## Ga4N2AsP in P2_1, #4, 2 + 2 superlattice
DFT (PBEsol) results
mean distance from P to its 4 nearest neighbours: 2.305 Å
mean distance from As to its 4 nearest neighbours: 2.382 Å